First-principles data

Q: What does vdW-DF-cx give for MgYLuNi9 (space group R3m) (remark: doubtful: it includes the strain energy of another functional's geometry)?
A: The energy of mixing from MgY2Ni9 and MgLu2Ni9 in the R3m structure is -8.100 meV/atom.